First-principles data

formula; theory; result
In0.0625Al0.9375As0.75P0.1875Sb0.0625/Al0.625Ga0.375As on GaAs(001); HSE06 with spin–orbit coupling; "E_c(Al0.625Ga0.375As) - E_c(In0.0625Al0.9375As0.75P0.1875Sb0.0625) 0.234 eV; E_v(In0.0625Al0.9375As0.75P0.1875Sb0.0625) - E_v(Al0.625Ga0.375As) -0.111 eV; theoretical energy gap of In0.0625Al0.9375As0.75P0.1875Sb0.0625 1.832 eV; theoretical energy gap of Al0.625Ga0.375As 1.955 eV"
CuAu(101) on HfSiO4(100) (zircon structure); r2SCAN+rVV10 with HSE06 band edges; Schottky barrier Φ_n 2.73 eV